DFT results

- HfNb2Zr3GeSi2 in Amm2: DFT-HSE06 calculated bandgap 0.0 eV
- Fe2Ni3Cu in P4/mmm, (110) surface, 10.5 Å film: DFT-HSE06 calculated bandgap 0.0 eV
- Sc4Al2As5Se in P1: DFT-PBEsol calculated bandgap 0.0 eV
- LiZrRhSn in F-43m, (110) surface, 4.5 Å film: PBEsol+DMFT calculated bandgap 0.0 eV
- Mn3Si in Pmmn, (100) surface, 4.1 Å film: DFT-HSE06 calculated bandgap 0.0 eV [experiment: bulk Mn3Si (Fm-3m): band gap = 0 eV (metallic, no gap)]
- Mg3ZnCd6S2Te8 in P1: GW (G0W0@PBEsol) calculated bandgap 1.6 eV
- Mo2SSe2Te in Cm, isolated sheet, 4 layers: r2SCAN+D3(BJ) calculated bandgap 0.6 eV
- Y5RuAg4, (101) thin film, about 10 Å thick (on the ordered crystal's own axes): DFT-HSE06 calculated bandgap 0.0 eV
- CoPdNi4 in C2/m: DFT-r2SCAN calculated bandgap 0.0 eV
- RbLiPbCl6 in P312, (11-20) face, 6.6 Å film: DFT-HSE06 calculated bandgap 3.1 eV
- SrTl2O2 in R-3m, isolated sheet, 1 layer: vdW-DF3-opt2 calculated bandgap 2.2 eV
- HfNiGe in Pnma, (010) face, 5.7 Å film: DFT-HSE06 calculated bandgap 0.0 eV